compound, space group, functional, volume per atom [Å³/atom]
Ca2Hf3O8, C2/m, PBEsol, 13.9